Computed values

## Ir₈Te₃S₉ [P1]
r2SCAN results
harmonic mean of the directional hole effective masses: 0.530 mₑ
excess enthalpy over a mechanical mixture of Pbcn Ir₂S₃ and Pbcn Ir₂Te₃: 133.6 meV atom⁻¹

## Rh₃CuGa₄ [C2/m], manganese substitutional on rhodium (12-fold site), 1 in 12
r2SCAN results
DOS within ~0.4 eV of E_F: 0.335 states/eV per atom
DOS spin polarization near E_F: 1.64 %
total magnetization of the cell: 3.641 μB
max. atomic spin moment m_s: 3.737 μB

## infinite-layer CaCuO₂, bismuth substitutional on calcium, 1 in 8
r2SCAN results
DOS within ~0.4 eV of E_F: 0.162 states/eV per atom

## Y₄SiAs₂Se [I-4m2]
HSE06 results
DOS within ~0.2 eV of E_F: 0.101 states/eV per atom

## MgNb₂S₄(001) slab [Pnnm], 5.0 Å film
HISS results
electron affinity (EA): 4.3 eV

## Mn₅Fe₅Ga₂ [C2/m]
r2SCAN results
remark: doubtful: it includes the strain energy of another functional's geometry
formation energy from the elements: 0.3 eV atom⁻¹

## L12 Pt₃In(311) slab, 4.8 Å film
r²SCAN+SOC results
remark: doubtful: it includes the strain energy of another functional's geometry
γ_surf: 1.7 J m-2

## Mg₃Pt₁₂Ag [P4/mmm]
r²SCAN-L results
DOS within ~0.4 eV of E_F: 0.778 states/eV per atom